- orthorhombic HgO, -2.4% biaxial strain in (010), no Poisson relaxation: HSE06+D3 calculated band-gap energy 2.67 eV; vs measured: unstrained HgO (Pnma): band gap = 2.2 eV
- Cd₃Bi₂S₂Cl₈ (C2/m): rev-vdW-DF2+U calculated minimum direct energy gap 2.756 eV
- BaSrAgSb (F4̄3m): PBEsol lowest zone-centre optic mode frequency (negative when imaginary) 58.63 cm^-1, photon energy at which the absorption coefficient reaches 10 μm⁻¹ 0.535 eV, reflectance at 589 nm 42.58 %, optical constant n at 589 nm 4.048, 589 nm extinction coefficient 1.648, optical constant n at 193 nm 0.894
- CdSnSTe (P2/m): PET-OMAD-S (machine-learned potential) compression modulus 54 GPa
- CdHg₇S₅Se₃ (P3m1): r2SCAN theoretical density 7.258 g/cm³, mean NN distance 2.586 Å, cell length a 4.260 Å, c 27.86 Å, avg. NN distance at the Hg site (4 neighbors) 2.617 Å
- Cs₂SnCl₂At₂ (I4/mmm), at p = 0.5 GPa: HSE06 calculated band-gap energy 2.04 eV
- Ti5Ir7 (P-3m1): SevenNet-l3i5 (machine-learned potential) C11 347.0 GPa, C12 211.8 GPa, C13 171.7 GPa, C33 307.1 GPa, C44 -8.72 GPa
- Hf₂TiSiO₈ (P2/m), at p = 6 GPa: PBEsol calculated minimum direct energy gap 2.284 eV
- SrCoHgGa₂ (P4/mmm): PBEsol formation energy from the elements -0.32 eV per atom
- C16H22O8 (P-1): HSE06+D3(BJ) formation energy from the elements -0.41 eV per atom
- Na₃TaF₈ (C2/c), +2% biaxial strain in (100), no Poisson relaxation: GW (G0W0 from PBE) calculated minimum direct energy gap 9.053 eV
- CoCu₂ (P2₁/m): PBEsol (remark: not the ground state) theoretical density 9.389 g/cm³, mean NN distance 2.441 Å, cell length a 3.585 Å, b-axis length 3.520 Å, c 5.514 Å, conventional-cell β 109.0 degrees